Simulation summary

ZnPtRu2Cu (C2/c) / r2SCAN+SOC / calculated band gap 0.00 eV
Al3Ga2As2Sb3 (R3m) / DFT-HSE06 / calculated band gap 0.47 eV
La2Rh5B4 (Fmmm) / DFT-PBEsol / calculated band gap 0.00 eV
Nb2Ta2SeS11 (Pm) / MVS (remark: doubtful: the gap is so narrow that the bands may be crossed or inverted) / calculated band gap 0.14 eV